Calculated properties

Formula  Symmetry  Method  Result
La<sub>11</sub>Pd<sub>4</sub>Ga<sub>9</sub>  Cmmm, #65  r2SCAN  La-5d N(E<sub>F</sub>) per eV per La atom 0.63; La-4f N(E<sub>F</sub>) per eV per La atom 0.096; Pd-4d N(E<sub>F</sub>) per eV per Pd atom 0.11; Ga-4s N(E<sub>F</sub>) per eV per Ga atom 0.027; Ga-4p N(E<sub>F</sub>) per eV per Ga atom 0.39
Zr<sub>12</sub>Al<sub>3</sub>Sb  Pmmm, #47  r2SCAN  Zr-4d N(E<sub>F</sub>) per eV per Zr atom 1.06; Al-3p N(E<sub>F</sub>) per eV per Al atom 0.27; Sb-5s N(E<sub>F</sub>) per eV per Sb atom 0.040; Sb-5p N(E<sub>F</sub>) per eV per Sb atom 0.25
VRu<sub>2</sub>Ir<sub>6</sub>  C2/m, #12  r2SCAN  V-3d N(E<sub>F</sub>) per eV per V atom 0.99; Ru-4d N(E<sub>F</sub>) per eV per Ru atom 1.04; Ir-5d N(E<sub>F</sub>) per eV per Ir atom 0.82
Mn<sub>4</sub>Se<sub>2</sub>S<sub>3</sub>  C2/m, #12  r2SCAN  Mn-3d N(E<sub>F</sub>) per eV per Mn atom 0.23; Se-4p N(E<sub>F</sub>) per eV per Se atom 0.44; S-3p N(E<sub>F</sub>) per eV per S atom 0.25
SrLa<sub>2</sub>Au<sub>3</sub>  P4/mmm, #123  r2SCAN  Sr-4d N(E<sub>F</sub>) per eV per Sr atom 0.55; La-5d N(E<sub>F</sub>) per eV per La atom 0.98; La-4f N(E<sub>F</sub>) per eV per La atom 0.14; Au-5d N(E<sub>F</sub>) per eV per Au atom 0.095
Sr<sub>4</sub>Zn<sub>3</sub>Si<sub>5</sub>  P-6m2, #187  r2SCAN  Sr-4d N(E<sub>F</sub>) per eV per Sr atom 0.33; Zn-3d N(E<sub>F</sub>) per eV per Zn atom 0.009; Si-3p N(E<sub>F</sub>) per eV per Si atom 0.28
LaIrAl  Pnma, #62  r2SCAN  La-5d N(E<sub>F</sub>) per eV per La atom 0.68; La-4f N(E<sub>F</sub>) per eV per La atom 0.077; Ir-5d N(E<sub>F</sub>) per eV per Ir atom 0.32; Al-3p N(E<sub>F</sub>) per eV per Al atom 0.45
SrRhIr  Imma, #74  r2SCAN  Sr-4d N(E<sub>F</sub>) per eV per Sr atom 0.12; Rh-4d N(E<sub>F</sub>) per eV per Rh atom 1.25; Ir-5d N(E<sub>F</sub>) per eV per Ir atom 1.26
EuNiIO<sub>6</sub>  P312, #149  r2SCAN  Eu-5d N(E<sub>F</sub>) per eV per Eu atom 0.023; Eu-4f N(E<sub>F</sub>) per eV per Eu atom 1.50; Ni-3d N(E<sub>F</sub>) per eV per Ni atom 0.58; I-5p N(E<sub>F</sub>) per eV per I atom 0.006; O-2p N(E<sub>F</sub>) per eV per O atom 0.16
PbPdO<sub>2</sub>  Imma, #74  r2SCAN  Pb-6s N(E<sub>F</sub>) per eV per Pb atom 0.002; Pb-6p N(E<sub>F</sub>) per eV per Pb atom 0.007; Pd-4d N(E<sub>F</sub>) per eV per Pd atom 0.029; O-2p N(E<sub>F</sub>) per eV per O atom 0.006
V<sub>2</sub>Rh<sub>9</sub>Al  P4/mmm, #123  r2SCAN  V-3d N(E<sub>F</sub>) per eV per V atom 0.63; Rh-4d N(E<sub>F</sub>) per eV per Rh atom 0.58; Al-3p N(E<sub>F</sub>) per eV per Al atom 0.15
Ba<sub>8</sub>PdAu<sub>2</sub>P  P2/m, #10  r2SCAN  Ba-5d N(E<sub>F</sub>) per eV per Ba atom 0.68; Pd-4d N(E<sub>F</sub>) per eV per Pd atom 0.047; Au-5d N(E<sub>F</sub>) per eV per Au atom 0.015; P-3p N(E<sub>F</sub>) per eV per P atom 0.23
La<sub>6</sub>IrSb<sub>2</sub>  P-62m, #189  r2SCAN+rVV10  La-5d N(E<sub>F</sub>) per eV per La atom 0.95; La-4f N(E<sub>F</sub>) per eV per La atom 0.089; Ir-5d N(E<sub>F</sub>) per eV per Ir atom 0.23; Sb-5s N(E<sub>F</sub>) per eV per Sb atom 0.014; Sb-5p N(E<sub>F</sub>) per eV per Sb atom 0.12
TiV<sub>2</sub>Pt<sub>9</sub>  P4/mmm, #123  r2SCAN  Ti-3d N(E<sub>F</sub>) per eV per Ti atom 0.26; V-3d N(E<sub>F</sub>) per eV per V atom 1.24; Pt-5d N(E<sub>F</sub>) per eV per Pt atom 0.56
FeNb4S8  C2/m  r2SCAN+rVV10  Fe-3d N(E<sub>F</sub>) per eV per Fe atom 0.67; Nb-4d N(E<sub>F</sub>) per eV per Nb atom 0.75; S-3p N(E<sub>F</sub>) per eV per S atom 0.15
Nb<sub>2</sub>Se  C2/m, #12  r2SCAN  Nb-4d N(E<sub>F</sub>) per eV per Nb atom 0.69; Se-4p N(E<sub>F</sub>) per eV per Se atom 0.11